First-principles data

| Compound | Symmetry | Method | Result |
|---|---|---|---|
| TlInF4 | C2/c | HSE06 hybrid DFT | calculated band gap 4.00 eV |
| Mo₃VTa₄ | No. 47 | r2SCAN meta-GGA | mean Bader charge (Ta) 0.40 e; mean Bader charge (V) 0.38 e; mean Bader charge (Mo) -0.66 e |
| C22H18Cu4I4N4S2 | P-1 | r2SCAN+rVV10 | electron mass (along a) 8.5 m_e |
| Na2Li6PtO6 | R-3 | r2SCAN meta-GGA | r2SCAN gap without the coupling 2.46 eV |
| GaCo₅Zr₂B₂ | No. 127 | r2SCAN meta-GGA | mean Bader basin volume (Zr) 12.1 Å³; mean Bader basin volume (Co) 12.0 Å³; mean Bader basin volume (Ga) 13.7 Å³; mean Bader basin volume (B) 8.4 Å³ |
| ZnYCl₅ | No. 15 | r2SCAN+rVV10 | energy above hull 38 meV/atom; cohesive energy 3.92 eV/atom; density 2.97 g/cm³ |
| Pt₂NiMgO₆ | No. 65 | r2SCAN+U | quadrupole coupling size (Ni) 70.6 MHz; highest NQR line (Ni) 35.3 MHz |
| Sr2Ir4SnGe3 | P-4m2 | r2SCAN meta-GGA | elastic constant (C11) 181 GPa; elastic constant (C12) 111 GPa; elastic constant (C13) 106 GPa; elastic constant (C33) 183 GPa; elastic constant (C44) 53.4 GPa; elastic constant (C66) 58.9 GPa |
| FeMnTa | No. 74 | r2SCAN meta-GGA | states at the Fermi level per eV per atom of its element (Ta 5d) 0.45; states at the Fermi level per eV per atom of its element (Mn 3d) 0.42; states at the Fermi level per eV per atom of its element (Fe 3d) 0.43 |
| TiLi₂Cs₂Te₄ | No. 21 | r2SCAN+rVV10 | bulk over shear modulus 1.62; longitudinal sound speed 2.62 km/s; transverse sound speed 1.52 km/s; mean sound speed 1.69 km/s; Debye temperature 153 K; minimum lattice thermal conductivity 0.29 W/(m K) |
| Zn₅Pt₂Ca | No. 71 | r2SCAN meta-GGA | permittivity at 633 nm (ε1) -13; permittivity at 633 nm (ε2) 17 |
| Ga₄Ir₅W | No. 123 | r2SCAN meta-GGA | unscreened plasma energy of free electrons 5.44 eV; least unscreened plasma energy over polarisations 5.13 eV; lowest plasmon 22.75 eV; plasmonic quality −ε1/ε2 at 633 nm 0.08; sunlight absorbed by an opaque piece 40 %; daylight through a 10 nm film 29 % |